A neutral Si monovacancy in chalcopyrite MgSiN₂ (supercell size: 32 atoms) was studied in r2SCAN meta-GGA, where its mean outward shift of the defect site's first shell of neighbours equals 0.330 Å and its largest shift of a host atom equals 0.338 Å.